DFT results

methylated amorphous SiO2 (a model of SiOCH), with 2.8 Si-CH3 and 1.4 OH per nm², carrying the product of O-H* + Ru(dmbd)(CO)3 → O-Ru(CO)3(dmbd·H)*, reaction Ru(CO)3(dmbd·H)* + H2 → Ru(CO)2(dmbd·H)(H2)* + CO, 1.45 nm² cell
functional: r²SCAN+rVV10
remark: not checked against measurements; one patch of a glass that a learned potential made; the ligand could probably leave far faster unaided; the saddle may be that of another motion; the slab may have a lower form
activation barrier (from the adsorbed state): 1.41 eV
transition-state energy (relative to the separated reactants): 1.34 eV